r²SCAN gives Ag$_{Cd}$ (site 2 of 3) in Mg$_{2}$ZnCd$_{3}$O$_{6}$ (#8) (1 in 6) a cell length a of 17.69 Å, a b lattice parameter of 3.373 Å, a lattice parameter c of 5.772 Å, a mean dopant-site bond length (CN = 4) of 2.185 Å and a ΔV$_{atom}$/V$_{atom}$ of -1.198 %.